HfN4Ta3 (space group P-6m2, No. 187) was studied in PBEsol, where its volume equals 10.6 A^3/atom.

B8 beryllium selenide was studied in r2SCAN, where its volume equals 14.8 A^3/atom.

Within PBEsol, FeLaNi4 (space group P-6m2, No. 187) (+2.25% (0001) biaxial strain) is found to have an a-axis length of 5.080 Å, a unit cell dimension c of 3.855 Å, a density of 8.278 g/cm^3, a mean nearest-neighbor separation of 2.506 Å, a shortest Ni nearest-neighbour distance of 2.420 Å and a maximum distance from Ni to its first-shell neighbors of 2.547 Å.

Within r2SCAN, Nb2Cr2CN (space group P4mm) (-2.25% biaxial strain in the (001) plane) is found to have an a-axis length of 2.978 Å, a unit cell dimension c of 7.403 Å, a density of 7.991 g/cm^3, a mean nearest-neighbor separation of 2.079 Å, a shortest N nearest-neighbour distance of 2.037 Å and a maximum distance from N to its first-shell neighbors of 2.356 Å.

ordered Cd0.25Zn0.75Te (space group P-43m, No. 215) was studied in r²SCAN+D3(BJ), where its volume equals 29.6 A^3/atom.

Within PBE+D3(BJ), C2N2Se2Sr (space group C2/c, No. 15) (remark: doubtful) is found to have a hole effective mass (harmonic mean over directions) of 1.843 m₀.

ordered Sc0.75Al0.25N (space group Cmmm, No. 65) (-1% axial strain in the [001] direction) was studied in r2SCAN, where its frequency of the lowest Γ-point optical mode (negative values denote imaginary frequencies) equals 174.9 1/cm.

Within r²SCAN+D3(BJ)-ATM+SOC, Mo3Ta (space group I4/mmm, No. 139) is found to have a density of states N(E) averaged over approximately EF ± 0.4 eV of 0.471 states/eV per atom.

Within WC, antifluorite lithium telluride (space group Fm-3m, No. 225) (at 2 GPa) is found to have a computed Eg (direct) of 3.367 eV.

CoMnNi6 (space group P4/mmm, No. 123) (biaxially strained by +1.6% in the (001) plane, cell otherwise fixed) was studied in PBEsol, where its density of states N(E) averaged over approximately EF ± 0.2 eV equals 1.191 states/eV per atom, its spin polarization around the Fermi energy equals -63.91 %, its maximum spin magnetic moment on a single atom equals 3.311 μ_B and its average in-plane normal stress (+ tensile, − compressive) equals 6.766 GPa.

body-centered cubic rubidium was studied in PBEsol, where its density of states N(E) averaged over approximately EF ± 0.2 eV equals 0.892 states/eV per atom and its average Fermi velocity equals 7.309 10⁵ m/s.

C3NbTaTi (space group P3m1, No. 156) was studied in LDA, where its enthalpy of formation equals -0.77 eV/atom.

Within PBEsol, BaPbTi2O6 (space group Pmm2) is found to have an enthalpy of formation of -2.81 eV/atom.

As4I4SSe3 (space group Pm, No. 6) (cell parameters taken from Sb4SSe3I4) was studied in PBEsol+D3(BJ), where its hole effective mass (harmonic mean over directions) equals 1.411 m₀.

AlAs2Ga5P4 (space group Cm, No. 8) was studied in MACE-MPA-0 (machine-learned potential), where its frequency of the lowest Γ-point optical mode (negative values denote imaginary frequencies) equals 78.45 1/cm.

AsCa3Sb (space group Pmm2, No. 25) was studied in PBE, where its volume equals 36.7 A^3/atom.